Q: What does DFT-PBEsol give for orthorhombic Cu3Rh (space group Cmme) (under an applied pressure of 6 GPa)?
A: The longest Cu–X distance (X = first-shell neighbor) is 3.060 Å and the (V − V0)/V0 is -3.023 %.

Task: estimate the DFT-r2SCAN result for monoclinic Cu7InO4 (space group C2/m) (-3% (001) biaxial strain).
Answer: longest Cu–X distance (X = first-shell neighbor) 1.847 Å

Task: estimate the DFT-PBEsol result for monoclinic HfCrCuSe4 (space group P2/m) (uniaxial strain ε = +2% along [001]).
Answer: longest Cu–X distance (X = first-shell neighbor) 2.655 Å and average transverse strain -0.558 %

Q: What does DFT-PBEsol give for MoNiCuAl (space group Pmmm) (+1% biaxial strain in the (001) plane)?
A: The longest Cu–X distance (X = first-shell neighbor) is 2.646 Å and the lattice strain Δd/d0 of the (001) planes is -1.265 %.

Task: estimate the DFT-PBE result for tetragonal Cu2Mg (space group I4/mmm) (+3% strain along [100], no Poisson relaxation) (remark: doubtful).
Answer: longest Cu–X distance (X = first-shell neighbor) 3.219 Å

Q: What does DFT-PBE give for orthorhombic CuAuCsCl3 (space group Ama2) (uniaxial strain ε = +0.8% along [100])?
A: The longest Cu–X distance (X = first-shell neighbor) is 2.263 Å and the average transverse strain is -0.173 %.

Task: estimate the DFT-r2SCAN result for orthorhombic Cu8SbAs3 (space group Amm2) (+1% (010) biaxial strain).
Answer: longest Cu–X distance (X = first-shell neighbor) 2.776 Å and lattice strain Δd/d0 of the (010) planes -1.058 %

Task: estimate the DFT-PBEsol result for Cu2MnSn (space group Ama2) (remark: not the ground state).
Answer: longest Cu–X distance (X = first-shell neighbor) 2.932 Å

Task: estimate the DFT-PBEsol result for monoclinic CuAgCo2 (space group P2/m) (+0.75% (001) biaxial strain).
Answer: longest Cu–X distance (X = first-shell neighbor) 2.626 Å and lattice strain Δd/d0 of the (001) planes -0.499 %

Task: estimate the DFT-PBE result for La-123 (Cu3LaBa2O7) (uniaxial strain ε = -3% along [001]).
Answer: longest Cu–X distance (X = first-shell neighbor) 2.122 Å and average transverse strain 0.711 %

Q: What does DFT-r2SCAN give for orthorhombic Sn2NiCu2Ag3 (space group Pmm2) (-0.75% (001) biaxial strain) (remark: doubtful)?
A: The longest Cu–X distance (X = first-shell neighbor) is 3.079 Å.

Q: What does rev-vdW-DF2 give for orthorhombic BiCuH4 (space group Cmmm) (under an applied pressure of 2 GPa)?
A: The longest Cu–X distance (X = first-shell neighbor) is 1.799 Å and the (V − V0)/V0 is -3.283 %.

Task: estimate the DFT-PBEsol result for orthorhombic SnCuNi2 (space group Ama2) (-2.4% (001) biaxial strain).
Answer: longest Cu–X distance (X = first-shell neighbor) 2.871 Å and lattice strain Δd/d0 of the (001) planes 2.802 %

Q: What does DFT-r2SCAN give for monoclinic W2GaCuO8 (space group P2) (uniaxial strain ε = -1.2% along [001])?
A: The longest Cu–X distance (X = first-shell neighbor) is 2.236 Å and the average transverse strain is 0.427 %.

Task: estimate the DFT-r2SCAN result for monoclinic Sn2Cu3Ni3 (space group Pm) (uniaxial strain ε = +1% along [100]).
Answer: longest Cu–X distance (X = first-shell neighbor) 2.880 Å and average transverse strain -0.362 %

Q: What does DFT-PBEsol give for orthorhombic SnCoCu2S4 (space group Fmm2) (+1% (001) biaxial strain)?
A: The longest Cu–X distance (X = first-shell neighbor) is 2.270 Å and the lattice strain Δd/d0 of the (001) planes is -1.358 %.